[HSEsol] Gd2O3 [P-3m1], on the lattice of La2O3: total magnetic moment per atom = 2.8 μB per atom
[GGA-PBE] tetragonal Ca2Co3P4 [I4/mmm, no. 139]: total magnetic moment per atom = 0.0 μB per atom